With PBEsol, we obtain for a neutral Ag-on-Au antisite (Ag_Au) (next to 8 Ag and 4 Au) in Ag2Au3 in I4/mmm, No. 139 (Ag-rich environment, 25 atoms per supercell) a defect formation energy of -0.01 eV.